DFT results

* Rh at a Σ3(110) twist GB in bcc Mo, solute on the roomiest Mo site, 0.84 nm² of boundary per solute atom: r2SCAN (remark: this method missed its lab check) segregation energy from a substitutional site in bulk Mo (negative if bound) -0.43 eV